First-principles data

Be3TeSe2 [Imm2], (010) surface by r2SCAN+rVV10 -> γ_surf 0.63 J m⁻²